[r2SCAN+U] CuO4Pd3 [Pnnm, orthorhombic]: formation energy with respect to competing phases = 3 meV/atom
[DFT (r2SCAN)] Ti3Nb4WC8 [R-3m]: formation energy with respect to competing phases = 32 meV/atom, density of states at the Fermi energy = 0.31 per eV per atom